Calculated properties

PBEsol on HSE06 geometries predicts that a defect pair of a vacancy on the nitrogen sublattice and an yttrium dopant on an aluminum site in 2H-AlN (charge +2, spin 1/2, about Cs symmetry, nucleus: N with 4 Al at 1.82 to 1.91 Å, 1.82 Å from the atom with the most spin, mean of 2 alike) (remark: the sign means little, as η is near 1) has a ¹⁴N NQCC of -0.18 MHz.